Simulation summary

DFT (LDA) gives CoCu (P-6m2) a magnetization M of 0.75 μB per atom.
rVV10 gives VAsCl (Amm2) (-4.5% biaxial strain in the (100) plane, other dimensions held) (remark: doubtful: the cell may not be fully relaxed) a magnetization M of 0.00 μB per atom.
PBE+U predicts that copper dioxide (CuO2) (Fd-3m) (external pressure of 2 GPa) has a magnetization M of 0.34 μB per atom.
DFT (PBEsol) predicts that KCr3O8 (C2/m) (-2% uniaxial strain along [001]) has a magnetization M of 0.25 μB per atom.
SCAN predicts that KTiOSe (Pmm2) (+0.75% biaxial strain in the (100) plane) has a magnetization M of 0.25 μB per atom.
DFT (PBEsol) gives monostrontium ruthenate (SrRuO3) (Imma) (external pressure of 5 GPa) a magnetization M of 0.34 μB per atom. As measured, SrRuO3 (perovskite) at ambient pressure has a saturation moment per atom of 0.32 μB (approximate, ground state).
RPBE predicts that TiCoGe (P-62m) (+1.5% equibiaxial strain in (0001)) has a magnetization M of 0.13 μB per atom.
DFT (LDA) predicts that Be3MnCoZn3 (P-4m2) (shear strain of +1.5% between the [110] and [001] directions) has a magnetization M of 0.20 μB per atom.
DFT (LDA) gives VRuS4 (P21/c) (external pressure of 5 GPa) a magnetization M of 0.48 μB per atom.
AM05 predicts that La2FeTiO6 (P4/mmm) (at 6 GPa) has a magnetization M of 0.33 μB per atom.
DFT (PBEsol) gives WFe2Al (Fm-3m) (in the NbFe2Al lattice) a magnetization M of 0.23 μB per atom.
vdW-DF gives Cs2Ni2Cl3I3 (Cm) (collinear AFM, moments changing sign from one (001) plane to the next) a magnetization M of 0.00 μB per atom.
HSEsol gives silver chromium disulfide (AgCrS2) (R3m) a magnetization M of 0.75 μB per atom.
DFT (PBE) predicts that NiAs-type chromium(II) telluride (P63/mmc) (+2.4% equibiaxial strain in (11-20)) has a magnetization M of 1.80 μB per atom. Experiment gives unstrained CrTe (P63/mmc) a saturation moment per atom of 1.2 μB (extrapolated to 0 K).
DFT (PBE) predicts that La2RuAlO6 (P4/mmm) (external pressure of 5 GPa) has a magnetization M of 0.07 μB per atom.
DFT (PBE) gives Co7Pd3 (P3m1) (-0.5% uniaxial strain along [1-100]) a magnetization M of 1.31 μB per atom.
DFT (PBE) gives ScBiMn2O6 (R3) (+3.6% axial strain along [0001] at fixed cross-section) a magnetization M of 0.80 μB per atom.
DFT (PBEsol) gives Co2Cu (I4/mcm) (external pressure of 12 GPa) a magnetization M of 1.11 μB per atom.
DFT (r2SCAN) gives Ni2TlF6 (P42/mnm) a magnetization M of 0.00 μB per atom.
DFT (PBEsol) predicts that Co2Ni2Cu (R3m) (-0.75% equibiaxial strain in (0001)) has a magnetization M of 0.84 μB per atom.
MS2 predicts that a two-dimensional (2D) nanosheet of NiBiSbTe4 has a magnetization M of 0.28 μB per atom.
MS2 predicts that MoV3O8 (C2/m) has a magnetization M of 0.42 μB per atom.
DFT (PBEsol) predicts that Ti3Co3Ge2Si (P-62m) (-0.5% biaxial strain in the (0001) plane) has a magnetization M of 0.00 μB per atom.
DFT (PBE) gives cobalt monoaluminide (CoAl) (R-3m) (+1% equibiaxial strain in (0001)) a magnetization M of 0.68 μB per atom.
DFT (PBE) gives HfVSi8C10 (Cm) a magnetization M of 0.05 μB per atom.
DFT (PBEsol) gives MnP-type iron(III) phosphide (Pnma) ((001) in-plane biaxial strain of +2%, no out-of-plane cell relaxation) (remark: not the ground state) a magnetization M of 0.20 μB per atom.
SCAN predicts that CrTiCN (Cm) (+1.2% equibiaxial strain in (001)) has a magnetization M of 0.00 μB per atom.
DFT (LDA) gives VSi3C4 (P3m1) a magnetization M of 0.04 μB per atom.
LAK gives Fe2PtPd3Ni2 (Amm2) a magnetization M of 1.22 μB per atom.
DFT (PBEsol) gives FeNiGe (P63/mmc) (remark: not the ground state) a magnetization M of 0.69 μB per atom.
DFT (r2SCAN) gives NaLa2FeO6 (R-3) a magnetization M of 0.30 μB per atom.
DFT (PBE) gives BaCoSnS4 (I-4) a magnetization M of 0.43 μB per atom.